Simulation summary

Within HSEsol, a complex of an yttrium-on-calcium substitution and a vacancy on the calcium sublattice (Y_Ca–V_Ca) in CaF2 (calcium fluoride) [Fm-3m] (most stable configuration of each charge state) (remark: not checked against measurements) is found to have a relaxation volume of the defect with charge 0 of 5.5 Å^3.